Calculated properties

- Nb2Se (P4/nmm): LDA (VWN) density of states within about 0.4 eV of the Fermi energy 0.616 states/eV per atom
- ordered Sn<sub>0.1</sub>Si<sub>0.9</sub> (I-4): WC cell volume per atom 21.5 Å³ per atom
- ordered BeMgSe<sub>1.5</sub>S<sub>0.5</sub> (Cm): PBEsol Debye temperature from elastic constants 346.1 K
- CdGa<sub>2</sub>Se<sub>2</sub> (R-3m): PBEsol cell volume per atom 26.0 Å³ per atom